formula  case  functional  remark  energy barrier for the surface reaction from the adsorbed initial state [eV]
reaction Mo(CH2CHCH2)Cp(CO)2* → Mo(CH2CHCH2)(CO)2* + (Cp)* on Mo(321) precovered with 10.8 O per nm²  surface cell area 1.67 nm²  optB88-vdW//rev-vdW-DF2  the same calculation in rev-vdW-DF2 missed its lab check on clean surfaces' barriers; an adsorbed state may be short-lived; it may split as it lands; the barrier may be far too high, as the path may not begin at the reactant's lowest pose; the layer rearranges into a higher form than its reference, and a lower one may exist; the path may rise further; only an estimate, as no saddle converged  1.43